Simulation summary

formula, space group, theory, remark, E_f [eV per atom]
Au3AgIn2, No. 156, r2SCAN, doubtful: it includes the strain energy of another functional's geometry, -0.05
Hf2VTe6, C2/m, r2SCAN+D3(BJ), -, -0.77
BaCo3Ni2, No. 191, PBEsol, -, 0.29
Bi2SbS4, No. 74, PET-OMat-S (machine-learned potential), -, -0.21